First-principles data

rhombohedral GaYTl2Cl6 [R-3]
functional: HSE06
computed minimum direct energy gap: 3.66 eV
computed E_gap with SO coupling: 3.51 eV
computed lowest direct bandgap including spin-orbit interaction: 3.51 eV